Simulation summary

AgBeAlTe3 (Cm), interstitial H by r²SCAN+rVV10, against HSE06's band edges → position of the defect's donor level below E_CBM 1.66 eV, acceptor charge transition level referenced to the VBM 0.26 eV, depth ΔE of the deepest defect level from the closer of Ec and Ev 0.26 eV, ΔE_form(H_i, q = +1) at the VBM 1.38 eV
GeV2O6 (P-1, triclinic) by r²SCAN+U → formation energy per atom -2.22 eV atom⁻¹
Li3Cu2Al5S10 (P21) by r²SCAN, averaged at 300 K, over all directions → average effective mass of holes 6.28 mₑ
Ge-fresnoite (barium titanium germanate) (P4bm, tetragonal) by hybrid DFT (HSE06) → calculated energy band gap 5.57 eV
Li2GaRhTi2O8 (P212121) by r²SCAN+U → formation energy per atom -2.50 eV atom⁻¹
Ti2InSn intermetallic (I4/mmm, tetragonal) by DFT (r2SCAN) → mean atomic volume 19.3 Å³/atom
yttrium palladium telluride (YPdTe2) (P-3m1, trigonal), (0001)-oriented surface by r²SCAN+rVV10 → vacuum work function 5.64 eV
sodium niobium nitride (NaNbN2) (Pna21, orthorhombic) by DFT (r2SCAN) → shear modulus of elasticity 36 GPa, modulus of elasticity 92 GPa
Y2Te2S (R-3m, rhombohedral) by DFT (r2SCAN) → mass per unit volume 4.88 g/cc, energy above the lowest-energy combination of other phases 145 meV atom⁻¹, E_coh 4.94 eV atom⁻¹
AlSiTe3 (P-31m, trigonal) by hybrid DFT (HSE06) → calculated smallest direct gap 1.86 eV
uranium zirconium carbide (U3Zr2C5) (C2/m, monoclinic) by DFT (r2SCAN) → mean atomic volume 14.6 Å³/atom
Ge3Nb8SiTe16 (P-1, triclinic) by r²SCAN+rVV10 → mass per unit volume 6.79 g/cc, energy above the lowest-energy combination of other phases 3 meV atom⁻¹, E_coh 4.52 eV atom⁻¹
Pt2Cu intermetallic (P-3m1, trigonal) by DFT (r2SCAN) → mass per unit volume 17.69 g/cc, E_coh 5.21 eV atom⁻¹, N(EF) 0.979 per eV per atom
potassium cadmium oxide (K2CdO2) (Pbcn, orthorhombic), neutral Va_Cd by DFT (r2SCAN) → total magnetic moment change ΔM upon vacancy formation 2 μ_B
LiMg2BeGa3Te8 (P-4, tetragonal) by hybrid DFT (HSE06) → calculated energy band gap 2.34 eV
ZnIn4As4Te (I-4, tetragonal), neutral Va_Zn, zinc-rich environment by DFT (r2SCAN) → formation enthalpy 2.77 eV